| Crystal | System | Method | Remark | Result |
|---|---|---|---|---|
| van der Waals bilayer of WSSe in AbA BcB registry with the S sides of its two S-W-Se layers facing each other | site order bottom to top, uppercase = anion, E_ext = D/ε0 along +z (up), fixed ions | HSE06 on r2SCAN+rVV10 geometries | not checked against measurements | out-of-plane electronic polarisability per unit area over ε_0 (gradient of the potential step against field) 10.55 Å |
| AlN(0001) fully covered by NH2 and NH3 in a 3:1 ratio, one per top Al site | reaction N-H* + Ru(PhEt)(Et-chd) → N-Ru(PhEt)(Et-chd·H)* (Ru(PhEt)(Et-chd) = (1-ethyl-1,4-cyclohexadiene)(ethylbenzene)ruthenium), 1.00 nm² supercell, gas pressure 10 Pa | transition-state theory on ωB97M-V//r2SCAN+rVV10 | r2SCAN+rVV10 missed its lab check on sticking probabilities; a lower path may exist; crowded by its periodic images; includes a surface proton's move; the polar slab has an unscreened field; the product can fall back, so it assumes a further step that takes 1 s; with estimated vibrations | log10 of the net turnover frequency in s⁻¹ at 150 °C, neglecting competing reactions -38.5; log10 of the net turnover frequency in s⁻¹ at 250 °C, neglecting competing reactions -34.4; log10 of the net turnover frequency in s⁻¹ at 350 °C, neglecting competing reactions -31.6; log10 of the net turnover frequency in s⁻¹ at 450 °C, neglecting competing reactions -29.5 |